First-principles data

decomposition of surface-bound SiH₄ to surface-bound SiH₃ and H on Mo(110) with 10.7 coadsorbed O atoms per nm², 1.12 nm² cell | r2SCAN+rVV10//rev-vdW-DF2 (remark: the same calculation in rev-vdW-DF2 missed its lab check on clean surfaces' barriers; the layer rearranges into a lower form than its reference; the layer rearranges into a higher form than its reference, and a lower one may exist; an adsorbed state may be short-lived; the layer has a lower arrangement that the search missed) | activation barrier for the back reaction starting from separately adsorbed products 1.72 eV
H₂* dissociation to 2 H* on CH₂CHCH₂/Rh(111) at a coverage of 2.0 CH₂CHCH₂/nm², 1.01 nm² cell | rev-vdW-DF2 (remark: this method missed its lab check on clean surfaces' barriers) | activation barrier for the back reaction starting from separately adsorbed products 0.64 eV | transition-state level on the energy profile, with the gas-phase reactant as zero -0.38 eV | coverage-induced shift of the transition-state energy from its clean-surface value, both relative to the gas phase 0.06 eV
H₂(ad) → 2 H(ad) on Ru(101̄5) (EtCp precoverage: 2.4 nm⁻²), 1.69 nm² cell | r2SCAN+rVV10//rev-vdW-DF2 (remark: the same calculation in rev-vdW-DF2 missed its lab check on clean surfaces' barriers) | activation barrier for the back reaction starting from separately adsorbed products 0.89 eV | transition-state level on the energy profile, with the gas-phase reactant as zero -0.35 eV